First-principles data

stannite Cu2MgSe4Sn, hole-type charge carriers by HSE06 + spin-orbit coupling => largest ratio of power factor to scattering time at room temperature 11 ×10¹⁰ W/(m K² s), largest ratio of power factor to scattering time at 600 K 36 ×10¹⁰ W/(m K² s), largest ratio of power factor to scattering time at 900 K 66 ×10¹⁰ W/(m K² s)
BiF6Na2 (P42/mnm, #136) by r2SCAN meta-GGA => volume per atom 15.4 Å³ per atom
Mg2ZnO3 (Cmc21), V on Mg's site by r2SCAN with HSE06 band edges (remark: further charges may be stable) => luminescence band width at room temperature for capture of an electron by the defect with charge +2 0.74 eV
Zr3NiIr2Zn2In (Amm2) by r2SCAN meta-GGA => V_zz at the Ir nucleus 32.2 ×10²¹ V/m², EFG asymmetry parameter η at the Ir site 0.19
BiEu3O16V4 (C222, #21) by r2SCAN meta-GGA => average atomic basin volume of europium from Bader analysis 14.5 Å³, average atomic basin volume of bismuth from Bader analysis 16.0 Å³, average atomic basin volume of vanadium from Bader analysis 7.5 Å³, average atomic basin volume of oxygen from Bader analysis 15.4 Å³
Mn2Pd3Pt (Cmmm) by r2SCAN meta-GGA => V_zz at the Pt nucleus -3.84 ×10²¹ V/m², EFG asymmetry parameter η at the Pt site 0.41
NiAs-type FeN by r2SCAN + spin-orbit coupling => MAE per unit volume -1.52 MJ/m³, MAE -0.16 meV per magnetic atom
Ru4Ir3 (P63/m), 193Ir Mössbauer spectrum by r2SCAN meta-GGA => nuclear quadrupole splitting of Ir 0.16 mm/s, V_zz at the Ir nucleus 0.97 ×10²¹ V/m², EFG asymmetry parameter η at the Ir site 0.66